First-principles data

MACE-MPA-0 (machine-learned potential) run on orthorhombic Sc-Ti compound ScTi3 (No. 63) (remark: without LO-TO splitting) finished: top zone-centre optical mode = 210 cm-1
r2SCAN meta-GGA run on tetragonal CsRbTe (cesium rubidium telluride) (No. 129), neutral Rb vacancy (V_Rb), 24-site supercell finished: calculated width of the largest electronic gap close to EF = 2.237 eV, calculated gap between the highest occupied and lowest unoccupied levels = 0.000 eV
rVV10 run on CdI2 (R-3m), sheet, 4 layers finished: cleavage energy = 0.29 J m-2
PET-MAD-S 1.6 (machine-learned potential) run on tetragonal In-Sn-Bi compound In10Sn4Bi (No. 87) finished: volume = 31.2 Å³ per atom
BEEF-vdW run on monoclinic Pt-Co-Ni-Cu compound Pt4CoNiCu8 (No. 10) finished: net magnetization = 0.15 μB per atom
DFT (PBEsol) run on HfVO4 (P2/c) finished: lowest Γ-point phonon frequency excluding acoustic modes (imaginary reported as negative) = 110.6 cm-1
DFT (PBEsol) run on orthorhombic LaTiO3 (Pnma), (100) surface, 11.2 Å film finished: WF = 2.69 eV
HISS run on BaCo2S3 (Cmcm) (remark: doubtful: the run may have ended in a false, metastable or unconverged electronic or spin state) finished: max. atomic spin moment ms = 2.359 μB